Simulation summary

* Rh4Al3 [R-3, #148]: r²SCAN density ρ 8.73 g/cm^3, decomposition energy (negative if stable) 50 meV atom⁻¹, crystal binding energy relative to isolated atoms 5.60 eV/atom, Fermi-level density of states 0.54 per eV per atom
* BaAuF7 [P-1, #2]: r²SCAN density ρ 5.89 g/cm^3, decomposition energy (negative if stable) -49 meV atom⁻¹, crystal binding energy relative to isolated atoms 3.46 eV/atom
* K2ZnSi [Cmcm, #63]: r²SCAN density ρ 2.34 g/cm^3, decomposition energy (negative if stable) 0 meV atom⁻¹, crystal binding energy relative to isolated atoms 2.06 eV/atom
* Cu2SiO4 [I41/amd]: r²SCAN density ρ 4.94 g/cm^3, decomposition energy (negative if stable) 76 meV atom⁻¹, crystal binding energy relative to isolated atoms 5.06 eV/atom
* EuTaO2N [Pmma, #51]: r²SCAN density ρ 9.63 g/cm^3, decomposition energy (negative if stable) 21 meV atom⁻¹, crystal binding energy relative to isolated atoms 6.78 eV/atom, Fermi-level density of states 0.32 per eV per atom
* KCoF4 [C2/c, #15]: r2SCAN+U density ρ 3.50 g/cm^3, decomposition energy (negative if stable) 13 meV atom⁻¹
* Cu2B2O5 [P-1, #2]: r²SCAN density ρ 4.29 g/cm^3, decomposition energy (negative if stable) 98 meV atom⁻¹, crystal binding energy relative to isolated atoms 5.52 eV/atom
* monoclinic Cu2SiS3 [Cc]: r²SCAN density ρ 4.00 g/cm^3, decomposition energy (negative if stable) 6 meV atom⁻¹, crystal binding energy relative to isolated atoms 4.10 eV/atom; vs expt.: density = 3.63 g/cm³ (low-temperature)
* ScV2Mn6Ge4 [P6/mmm, #191]: r²SCAN density ρ 6.89 g/cm^3, decomposition energy (negative if stable) 172 meV atom⁻¹, crystal binding energy relative to isolated atoms 3.89 eV/atom, Fermi-level density of states 0.31 per eV per atom
* bismuth chromite (BiCrO3) [R-3, #148]: r2SCAN+U density ρ 6.67 g/cm^3, decomposition energy (negative if stable) 38 meV atom⁻¹; vs expt.: BiCrO3 (perovskite, C2/c): density = 8.715 g/cm³ (from unit-cell volume)
* LiTaS2 [R3m, #160]: r²SCAN density ρ 6.67 g/cm^3, decomposition energy (negative if stable) 17 meV atom⁻¹, crystal binding energy relative to isolated atoms 5.29 eV/atom
* o-yttrium manganite: r²SCAN density ρ 5.65 g/cm^3, decomposition energy (negative if stable) -39 meV atom⁻¹, crystal binding energy relative to isolated atoms 6.20 eV/atom; vs expt.: YMnO3 (hexagonal, P63cm): density = 5.14 g/cm³ (single crystal)